Computed values

formula  space group  functional  net magnetic moment [μB per atom]
Li5Pt3Sb3  I-4m2  DFT-r2SCAN  0.00
KBeB3N4  P-6m2  DFT-r2SCAN  0.00
MAX-phase V2GaC  -  DFT-r2SCAN  0.00
Zr3AsSe3  Cm  DFT-r2SCAN  0.00
GeSbTe3  R-3  r2SCAN+D4  0.00
Hf3Mo3SiSb2  P-62m  DFT-r2SCAN  0.00
Mg3InSb3  C222_1  DFT-r2SCAN  0.00
ThB2  P6/mmm  DFT-r2SCAN  0.00
CaMg2TeO6  R3  DFT-r2SCAN  0.00
YPbSn2  P4/mmm  DFT-r2SCAN  0.00
CsAlSiO4  F-43m  DFT-r2SCAN  0.00
Rb2Zn3Te4  Ibam  DFT-HSE06  0.00